Crystal & Case & Method & Remark & Result \\
\hline
attack of H₃PO₄(aq) that breaks the Si–N bond of SiF₃-NHSiH₃ (a cluster representing silicon nitride) & 2 further explicit waters, etchant at 1 mol/L, associative path & r²SCAN-D4/SMD//B3LYP-D4 & this method missed its lab check; no saddle was found, so a constrained structure stands in for it & Gibbs free energy change from the isolated reactants to transition state 3 (silicon–nitrogen bond scission) at 25 °C 9.6 kJ mol⁻¹ \\
aqueous-phase hydrolysis of the Ge-Se linkage by H₃O⁺ in the GeH₂(OH)-SeGeH₃ cluster representing GeSe & 3 further explicit waters, etchant at 1 mol/L, associative path & LC-ωPBE-D3(BJ)/SMD//B3LYP-D4 & this method missed its lab check; in ωB97M-V/SMD it lies below a neighboring minimum, so is no barrier from that side; probably too high, as the hydronium must stay beside the bond & ΔG‡ for Ge-Se cleavage with H transfer via TS3 measured from the separated reactants at 25 °C 67.1 kJ mol⁻¹ \\
Zn(OH)(H₂O)₂-OGa(OH)₂(H₂O) + HF₂⁻ reaction in water (Zn-O cleavage, cluster model of In, Ga, Zn or Sn oxide, e.g. IGZO, ITO) & 3 further explicit waters, etchant at 1 mol/L, a path on which the metal first binds the new group & ωB97M-V/C-PCM//B3LYP-D4 & this method missed its lab check; in ωB97M-V/SMD it lies below a neighboring minimum, so is no barrier from that side; includes the metal's uptake of water; the metal may hold too few waters; forms with a further bridge, which can be much lower, were left out & Gibbs free energy change from the isolated reactants to transition state 3 (zinc–oxygen bond scission) at 25 °C -23.1 kJ mol⁻¹ \\
the aqueous cleavage of the Si-C bond of Si(OH)3-CH2Si(OH)3 (a cluster model of SiC or SiCO) by acid hydrolysis with H3O⁺ & 3 further explicit waters, etchant at 1 mol/L, dissociative path & ωB97M-V/C-PCM//B3LYP-D4 & this method missed its lab check; no saddle was found, so a constrained structure stands in for it; probably too high, as the hydronium must stay beside the bond & Gibbs free energy of TS3 (Si–O bond formation with H transfer) relative to the separated reactants at 25 °C 147.7 kJ mol⁻¹ \\
Si–Si bond scission in SiF₃-SiF₃ (Si cluster model) by aqueous OH⁻ & 3 further explicit waters, etchant at 1 mol/L, associative path & ωB97M-V/SMD//B3LYP-D4 & this method missed its lab check; the vibrations don't confirm a saddle & G(TS3, Si-O forming) − G(separated reactants) at 25 °C -89.4 kJ mol⁻¹ \\